{"compound": "interstitial O near the interface of amorphous SiO₂ on amorphous InGaZnO₄ (model 2)", "system": "in amorphous SiO₂, 1.1 Å away from interface 2, relaxed coordination 1 × In + 1 × O in charge state +1 and 3 × In in charge state -2", "method": "TASK", "remark": "one site in one model; shallow levels aren't counted; includes a wider rearrangement of the stack; the defect moves or rebonds away from this site; its depth differs with its charge", "stable charge with the Fermi level at the VBM of amorphous InGaZnO4 [e]": 1, "stable charge with the Fermi level at the CBM of amorphous InGaZnO4 [e]": -2}
{"compound": "Zn on Al's site near the interface of amorphous Al2O3 on amorphous InGaZnO4", "system": "0.4 Å into the amorphous Al2O3 from interface 2, at a site bonded to 4 O", "method": "DFT-r2SCAN", "remark": "one site in one model; shallow levels aren't counted", "stable charge with the Fermi level at the VBM of amorphous InGaZnO4 [e]": 0.00, "stable charge with the Fermi level at the CBM of amorphous InGaZnO4 [e]": -1}